lead hafnium oxide in P4mm (ε_[001] = +0.8%, uniaxial) was studied in PBEsol, where its strain-induced change in total energy equals 0.437 meV/atom and its σ (uniaxial, tension positive) equals 1.206 GPa.
Al2 As3 Ga1 in Imm2 (ε_[100] = -3.6%, uniaxial) was studied in MACE-MPA-0 (machine-learned potential), where its strain-induced change in total energy equals 9.489 meV/atom and its σ (uniaxial, tension positive) equals -3.566 GPa.